Calculated properties

compound, symmetry, method, net magnetic moment [μB/atom]
SrMnCl4, #141, r²SCAN+U+rVV10, 0.00
Y3NiSi3, #12, DFT (r2SCAN), 0.03
RbAuUSe3, #63, r²SCAN+rVV10, 0.33
MgHfNiPt, F-43m, DFT (r2SCAN), 0.00
Mn2RuIr6, #2, DFT (r2SCAN), 0.00
HfZrCo2Zn, #44, DFT (r2SCAN), 0.00
Li2YbPuF8, I-4, DFT (r2SCAN), 0.33
Y4CoBi, #15, DFT (r2SCAN), 0.00
ordered Mn2FeGe0.5Si0.5, #115, DFT (r2SCAN), 0.34
K2Bi2US6, #12, r²SCAN+rVV10, 0.00
RbPuIrO6, C2/m, r²SCAN+U, 0.09
CsHgRuBr6, C2, r²SCAN+rVV10, 0.11
Co4Al3Si, #123, DFT (r2SCAN), 0.20
Cs2TlF6, Fm-3m, DFT (r2SCAN), 0.11
KSbO3-type Bi3Ru3O11, -, DFT (r2SCAN), 0.04
Cr3C2, Pnma, DFT (r2SCAN), 0.00